1. Ir2Co3 in Immm, -0.75% biaxial strain parallel to (001): PBE electronic density of states near the Fermi level (within about 0.2 eV) 1.293 states/eV per atom, spin polarisation near the Fermi level -26.90 %, largest local magnetic moment (spin contribution) 1.643 μB, ΔE vs. the undeformed cell 2.178 meV per atom, ⟨σ_∥⟩ (tension positive) -3.572 GPa
2. MgCo3O4 in Pm: PET-OMat-S (machine-learned potential) K_0 129 GPa